## wurtzite GaN (space group P6_3mc), Fe_{Ga}–Sn_{Ga}, charge +1, spin 5/2, about Cs symmetry, nucleus: Ga with 4 N at 1.92 to 1.97 Å, 3.23 Å from the atom with the most spin, mean of 2 alike
r²SCAN on HSE06 geometries results
remark: the sign means little, as η is near 1
quadrupole coupling eQVzz/h of ⁶⁹Ga: 9.49 MHz

## monoclinic Ga2O3, Ca_{Ga}–Ge_{Ga}, charge +1, spin 1/2, on the Ga site with 4 O at a mean 1.84 Å and the Ga site with 6 O at a mean 2.00 Å, about C1 symmetry, nucleus: Ga with 4 O at 1.81 to 1.91 Å, 1.91 Å from the atom with the most spin
PBEsol on HSE06 geometries results
quadrupole coupling eQVzz/h of ⁶⁹Ga: 28.8 MHz
net spin on the atom (in its Voronoi cell): -0.004 electrons